Computed values

Calculations on rhombohedral GaAl4N2P3 (space group No. 160) ((10-10)-plane biaxial strain: +0.8%) with HSE06 yield a theoretical Eg^dir of 0.302 eV.